| compound | symmetry | case | functional | remark | result |
|---|---|---|---|---|---|
| cubic Al (aluminium) | No. 225 | (111) cleavage through a layer of substitutional Mo on Al sites, Mo at the cleaved surface after relaxation, Mo areal density 3.63 nm⁻², i.e. 1 per 4 in-plane primitive cells, uncharged cell, interlayer spacing 2.30 Å at the cut | DFT (r2SCAN) | - | WF (of the face with Mo) 4.19 eV |
| conversion of Si(CH3)3(NHSiH3) and H2O to Si(OH)(CH3)3 and SiH3(NH2) in an aqueous medium | - | undissociated solutes at 1 mol L⁻¹ in pure water, no explicit solvent molecules | ωB97M-V/C-PCM//B3LYP-D4 | checked against only a few measurements | free energy of reaction ΔGr (T = 25 °C) -43.5 kJ mol⁻¹ |
| HNEt2 adsorbed on hydroxylated monoclinic ZrO2(-111), with 4.5 bridging OH per nm² | - | coverage 0.75 × 10¹⁴ cm⁻², molecular state | r2SCAN+rVV10 | not checked against measurements | adsorbate binding energy Eb (more negative = stronger binding) -1.35 eV |
| h-BN-like Ga0.75Sc0.25N with 2.08% La substitution on the cation sublattice, layers constrained to be planar | - | fully relaxed Ga35Sc12LaN48 supercell, one special quasi-random structure | HSE06 on r2SCAN+rVV10 geometries | not checked against measurements | ΔE relative to wurtzite 277.9 meV per formula unit |
| orthorhombic TiAl2 | No. 65 | (001) surface on top, [100] current flow, single-crystal, purely diffuse surfaces, a the shorter of the a and b axes | r2SCAN + a Boltzmann size-effect model | not checked against measurements; its bulk resistivity comes from a calculation that missed its lab check | ρ(295 K) of a square wire, w = h = 5 nm 40.6 μΩ·cm; ρ(295 K) of a square wire, w = h = 10 nm 26.0 μΩ·cm; ρ(295 K) of a square wire, w = h = 20 nm 18.6 μΩ·cm |
| CH3OH* fragmentation step giving CH3* + OH* on an W(110) slab | - | - | RPBE//rev-vdW-DF2 | not checked against measurements | surface reaction energy ΔE, each adsorbate in its own cell -1.46 eV |
| surface reaction CH3CH(CH3)NH_ads → CH3CH(CH3)N_ads + H_ads on NiSi(111), Ni/Si termination | - | - | rev-vdW-DF2 | this method missed its lab check | activation energy from the adsorbed reactant 0.72 eV |
| TiN(001)/amorphous SiO2/TiN(001) with an excess of 1.7 O atoms nm⁻² | - | Si atom (bonded to 1 H at 1.58 Å, 4 O at 1.71 to 1.89 Å and 1 N at 1.94 Å; bonded to the added H; 2.1 Å into the amorphous SiO2 from the electrode's outer plane) at interstitial H (2.0 Å into the amorphous SiO2 from the electrode's outer plane) in a stack | PBEsol ΔSCF on r2SCAN geometries | atoms' shifts narrowly missed their lab check; one small model of the interface; the frozen core made Si's shifts 12% too large in test molecules | Si 2p binding energy shift with respect to the same atom without the defect -0.27 eV; initial-state term of ΔEB(Si 2p) relative to the same atom in the defect-free model -0.05 eV; final-state contribution to the Si 2p core-level shift relative to the same atom without the defect -0.22 eV |
| disordered RuO2 layer on Ru(0001), with 3.8 OH per nm² (a model of ruthenium's native oxide) | - | reaction HfCl4 → HfCl3* + Cl* at a full inhibitor layer of acetylacetone (enol) (bound by Hacac + OH* → C5H7O2* + H2O; 2.5 per nm²), 1.57 nm² supercell | r2SCAN+rVV10 | one patch of a glass that a learned potential made | partial charge of the reacting Ru atom at the transition state from Bader analysis 1.31 e; partial charge of the reacting O atom at the transition state from Bader analysis -1.12 e; partial charge of the reacting Hf atom at the transition state from Bader analysis 2.57 e; partial charge of the reacting Cl atom at the transition state from Bader analysis -0.49 e |
| the gas-phase dissociative ionization e⁻ + Sc(SiH3)Cl2 → Sc(SiH3)Cl⁺ (rearranged) + Cl + 2 e⁻ | - | - | PBE0-D3(BJ)//ωB97X-D3(BJ) | not checked against measurements | thermodynamic threshold energy at 0 K 11.76 eV |
| bimolecular gas-phase O-transfer step from MoO2Cl2 + CO to MoOCl2 + CO2 | - | - | PW6B95-D3(BJ)//ωB97X-D3(BJ) | the same calculation in ωB97M-V missed its lab check on transition metals' reaction enthalpies | heat of reaction ΔH at 298 K 27.7 kJ mol⁻¹ |
| the aqueous cleavage of the Si-C bond of Si(OH)3-CH3 (a cluster model of a low-k organosilicate) by water (helped by NH3) | - | 3 further explicit waters, etchant at 1 mol/L, associative path | ωB97M-V/SMD//B3LYP-D4 | this method missed its lab check | gas-phase electronic term ΔE‡_gas of the Gibbs energy of activation at 25 °C 87.4 kJ mol⁻¹; continuum solvation contribution to ΔG‡ at 25 °C 13.3 kJ mol⁻¹; zero-point correction to the Gibbs free energy barrier at 25 °C 7.6 kJ mol⁻¹; thermal enthalpy component of the free energy barrier at 25 °C -3.4 kJ mol⁻¹; entropic contribution (−TΔS‡) to the Gibbs free energy of activation at 25 °C 57.7 kJ mol⁻¹ |
| InGaZnO4 in the amorphous phase | - | Ga atom (bonded to 4 O; 3.75 Å from the defect) at an O vacancy (charge +2; the missing O was bonded to 1 In and 3 Zn; nearest metals Zn at 2.2 Å, In at 2.2 Å, Zn at 2.4 Å, Zn at 2.5 Å and Zn at 3.3 Å) | DFT (r2SCAN) | such values missed their lab check; a learned potential made the glass | NQCC C_Q for Ga-71 -7.6 MHz; asymmetry parameter η of the electric field gradient tensor 0.84 |
| amorphous SiO2 with 4.1 OH per nm² | - | band of the umbrella of CH3 bonded to Si (3 modes per cell) at the reacting site after the step O-H* + SiMe3Cl → O-SiMe3* + HCl, 1.5 nm² cell | rev-vdW-DF2 | not checked against measurements; one small patch, and a learned potential made the glass; the product may have lower forms | out-of-plane IR intensity per cell 25 km/mol |
| oxygen vacancy near the a-ZrO2/a-Al2O3 interface | - | 3-coordinated site (all Zr) in amorphous ZrO2, 5.7 Å away from interface 1 | TASK | one site in one model; a lower structure may be missing; the same calculation in HSE06 missed its lab check | Hubbard U of the defect level, U_eff, with q = +1 as the middle charge state 0.11 eV |
| reaction of adsorbed H2 with adsorbed F to form adsorbed HF and adsorbed H on ruthenium (0001) | - | - | harmonic transition-state theory on RPBE//rev-vdW-DF2 | - | base-10 logarithm of the per-site forward rate constant in s⁻¹ at 200 °C and unit coverages 8.8; base-10 logarithm of the per-site forward rate constant in s⁻¹ at 300 °C and unit coverages 9.4; base-10 logarithm of the per-site forward rate constant in s⁻¹ at 400 °C and unit coverages 9.8; log10 kb (s⁻¹ per site, unit coverages) at 300 °C 8.5 |
| reaction Rh(cod)(Cp)* → Rh(cyclo[CH2CH2CHCHCH2CHCHCH])(Cp)* + H* on Rh(111) precovered with 7.6 O per nm² | - | 1.57 nm² cell, cod: 1,5-cyclooctadiene | RPBE//rev-vdW-DF2 | the layer rearranges into a higher form than its reference, and a lower one may exist; the search may have missed a lower arrangement of the layer; the reactant is unbound in this method, so this means little | activation energy from the adsorbed reactant 0.67 eV |
| CoO(iPr-amd) adsorbed on Co(0001) | - | iPr-amd: N,N'-diisopropylacetamidinate | rev-vdW-DF2 | this method missed its lab check | formation energy relative to Co(s), CH4(g), NH3(g), H2O(g) and H2(g) 5.71 eV |
| the reaction Mo(CO)4* → Mo(CO)3* + CO* on Mo(110) | - | - | optB88-vdW//rev-vdW-DF2 | the same calculation in rev-vdW-DF2 missed its lab check | activation energy from the adsorbed reactant 0.20 eV |
| a shorted capacitor of wurtzite GaN (0001) between Cu(111) electrodes | - | 8 cation planes thick, fcc Cu strained to fit the film, abrupt single-domain model | r2SCAN+rVV10 | not checked against measurements | electric field across the film thickness (negative when opposing the polarisation) 0.6 MV/cm |
| wurtzite aluminium nitride | No. 186 | N vacancy, charge +2, spin 1/2, about C3v symmetry, nucleus: N with 4 Al at 1.84 to 1.91 Å, 1.84 Å from the atom with the most spin, mean of 3 alike | r2SCAN on HSE06 geometries | in a test radical the isotropic part was over 25% off the all-electron value | isotropic hyperfine parameter A_iso of ¹⁴N 6.10 MHz; ¹⁴N anisotropic hyperfine constant b (A∥ = a + 2b) 1.85 MHz |
| bare rutile TiO2(110) | - | etch step HBr(g) → Br (on 1 Ti) + H (on 1 O) (HBr splitting its H-Br bond, starting over Ti and O), 1.15 nm² cell | r2SCAN+rVV10 | sensitive to the slab's thickness | zero-point correction to ΔEr, infinitely separated reactants to product 0.14 eV |
| NiCl adsorbate on the NiAl(110) slab with mixed Al–Ni termination and a pre-existing adlayer of 7.5 Al(CH3) units per nm² | - | surface cell area 0.94 nm² | r2SCAN+rVV10//rev-vdW-DF2 | the same calculation in rev-vdW-DF2 missed its lab check on clean surfaces; the layer rearranges into a higher form than its reference, and a lower one may exist; an adsorbed state may be short-lived | E_form (ref. Ni(s), HCl(g), H2(g)) -0.30 eV; weakening of adsorption relative to the clean surface (positive if weaker) 0.09 eV |
| 4H-carborundum | - | As–vacancy defect pair (As_Si–V_Si), 4H polytype, charge -1, spin 1, on the quasi-cubic site of Si and the quasi-cubic site of Si, about C1 symmetry, nucleus: C with 3 Si at 1.80 to 1.81 Å, 3.34 Å from the atom with the most spin | PBEsol on HSE06 geometries | - | carbon-13 contact hyperfine coupling 35.9 MHz; b(¹³C) (where A∥ = a + 2b) 10.7 MHz; net spin within the atom's Voronoi cell 0.256 electrons |
| amorphous oxide with a metal composition of In:Ga:Zn = 1:3:6 | - | O atom (bonded to 1 In and 3 Zn; 2.87 Å from the defect) at interstitial H (charge +1; as a hydroxyl; nearest metals Ga at 2.4 Å, Zn at 2.6 Å, Zn at 2.7 Å, Zn at 2.8 Å and Ga at 3.2 Å) | HSE06 on r2SCAN geometries | such values missed their lab check; a learned potential made the glass | ¹⁷O NMR quadrupolar coupling parameter C_Q 2.13 MHz |
| CaHfO3 with the perovskite structure | - | +2% biaxial strain in the (110) film plane, Pnma symmetry | r2SCAN+rVV10 | not checked against measurements | oxygen character of the valence-band-edge states 0.94; hafnium character of the valence-band-edge states 0.05; fractional contribution of hafnium to the conduction band edge 0.84; fractional contribution of calcium to the conduction band edge 0.08; fractional contribution of oxygen to the conduction band edge 0.08 |
| ZnO:I (P63mc, [I] = 2.6×10²¹ cm⁻³, 6.25% of O sites) | - | regularly spaced neutral dopants, constrained to the pristine r2SCAN cell, no SO coupling | TASK on r2SCAN geometries | not checked against measurements | penetration of the Fermi level into the conduction band of the impurity-free host with as many electrons in a uniform positive background 1.741 eV |
| the first transition state in the aqueous cleavage of the Si-Si bond of Si(OH)3-SiH3 (a cluster model of silicon) by acid hydrolysis with H3O⁺ | - | 3 further explicit waters, etchant at 1 mol/L, associative path; at this point: Si-O forms and H transfer | B3LYP-D4/C-PCM | - | internuclear distance of the scissile Si–Si bond to the leaving group 2.340 Å; imaginary-mode frequency νi (magnitude) 67 1/cm; Si···O distance for the bond being formed 2.203 Å; angle of the bond being formed to the leaving-group bond 84 ° |
| Al-doped polar orthorhombic HfO2 (Pca2₁) with Al on 6.25% of cation sites and charge-compensating vacancies on 1.56% of O sites | - | Hf30Al2O63 SQS (one configuration), (001) film strained biaxially by -3%, collective polarization reversal, anions crossing the cation planes, Pbcm-mediated | DFT (LDA) | the same calculation in r2SCAN+rVV10 missed its lab check; real films switch at far lower fields | intrinsic coercive field from the maximum slope of the switching path, forward 17.4 MV/cm; intrinsic coercive field from the maximum slope of the switching path, backward 14.3 MV/cm |
| a-Ga-Zn-O (cation ratio Ga:Zn = 2:1) | - | nearest metal to an H on metal at interstitial H (charge -1) | r2SCAN ΔSCF | not checked against measurements; a learned potential made the glass; without the cell's charged background, about 0.2 eV higher per unit of positive charge; most sites include a lasting rearrangement of the glass; most sites probably have a lower form | mean Ga 2p core-level binding-energy shift over 4 Ga sites (relative to the Ga mean in the defect-free film) -0.08 eV; lowest Ga 2p binding energy shift among 4 Ga sites with respect to the Ga average in the defect-free film -0.44 eV; Ga 2p binding energy minus its mean over Ga atoms in the defect-free film, highest of 4 sites where the atom in question is Ga 0.20 eV |
| the gas-phase reaction WCl5 + H2 → WHCl4 + HCl | - | - | PBE0-D3(BJ) | not checked against measurements; spin-orbit coupling is treated only roughly | single-step enthalpy barrier at 298 K from separated reactants 96.5 kJ mol⁻¹; S(TS) − ΣS(separated reactants) at 298 K and 1 bar, one step -113 J/(mol K) |
| the aqueous oxidation of the Ge-Si bond of GeH(SiH3)F-SiH3 (a cluster model of SiGe) by HO2⁻ | - | 3 further explicit waters, etchant at 1 mol/L, multistep oxidation | B3LYP-D4/C-PCM | this method missed its lab check; ωB97M-V's barriers for Ge and SiGe are far above those from measured etch rates | free energy rise between the two structures that determine the ωB97M-V barrier (25 °C) 28.8 kJ mol⁻¹ |